{"formula": "Hf4NbN4", "sg": "I4/m", "case": "neutral Nb vacancy, 36-atom cell", "xc": "HSE06", "density of electronic states g(E) within roughly 0.4 eV on either side of the Fermi level [states/eV per atom]": 0.235}
{"formula": "BaZn6Si2", "sg": "P4/mmm", "case": "Cd substituting for Zn (12-fold site), 1 in 24", "xc": "r²SCAN", "density of electronic states g(E) within roughly 0.4 eV on either side of the Fermi level [states/eV per atom]": 0.251}
{"formula": "tetragonal Ti-Ni-Al compound Ti2NiAl", "sg": "#139", "case": "neutral Ni vacancy, 32-atom host supercell", "xc": "r²SCAN", "density of electronic states g(E) within roughly 0.4 eV on either side of the Fermi level [states/eV per atom]": 1.002}
{"formula": "trigonal cesium molybdenum fluoride (Cs2MoF6)", "sg": "#164", "case": "neutral H interstitial, 27-atom host supercell", "xc": "PBEsol", "density of electronic states g(E) within roughly 0.4 eV on either side of the Fermi level [states/eV per atom]": 0.359, "spin polarization near the Fermi level [%]": 100, "net μ_spin per cell [Bohr magnetons]": 7, "highest spin magnetic moment among all atomic sites [Bohr magnetons]": 1.450}
{"formula": "tetragonal Mg-La-Cu compound Mg6LaCu2", "sg": "#123", "case": "Au dopant on a Mg site (site 2 of 3), substitution level 1/24", "xc": "PBEsol", "density of electronic states g(E) within roughly 0.4 eV on either side of the Fermi level [states/eV per atom]": 0.547}
{"formula": "ZrFeCo4", "sg": "F-43m", "case": "neutral Fe vacancy, 24-atom cell", "xc": "LDA", "density of electronic states g(E) within roughly 0.4 eV on either side of the Fermi level [states/eV per atom]": 1.389, "spin polarization near the Fermi level [%]": -54.28, "net μ_spin per cell [Bohr magnetons]": 25.29, "highest spin magnetic moment among all atomic sites [Bohr magnetons]": 2.870}
{"formula": "trigonal titanium hafnium niobium carbide (TiHf4NbC6)", "sg": "#156", "case": "W dopant on a Hf site (site 1 of 4), substitution level 1/16", "xc": "r2SCAN+SOC", "density of electronic states g(E) within roughly 0.4 eV on either side of the Fermi level [states/eV per atom]": 0.200}
{"formula": "tetragonal Zr-Pd-Au compound Zr2PdAu", "sg": "#123", "xc": "r²SCAN", "density of electronic states g(E) within roughly 0.4 eV on either side of the Fermi level [states/eV per atom]": 0.964}